Calculated properties

With CCSD(T)//ωB97X-D3(BJ), we obtain for gaseous Zn(allyl)2 (name: bis(allyl)zinc) (remark: not checked against measurements) an ionization energy without geometry relaxation of 8.18 eV, a first adiabatic ionization energy of 7.76 eV, an EA_ad (rearranged anion structure) of 0.01 eV and a vertical photodetachment energy of the anion in its rearranged form of 0.76 eV.
Calculations on a surface O atom (bonded to 4 Y; 1.9 Å below the surface's top heavy atom; one of 14 alike) of Y2O3(111) (bixbyite, fluorinated, F coverage 9.3 nm⁻²) with r²SCAN ΔSCF on r²SCAN+rVV10 geometries (remark: its lab check passed, but had no case like this; one of several forms of this termination) yield an O 1s core ionization energy (vacuum-level reference, calibrated using one measured peak) of 534.12 eV, an O 1s core-level shift with respect to the substrate line of 0.27 eV, an initial-state term of ΔEB(O 1s) relative to the substrate line of 0.19 eV and a relaxation contribution to the O 1s chemical shift with respect to the substrate peak of 0.08 eV.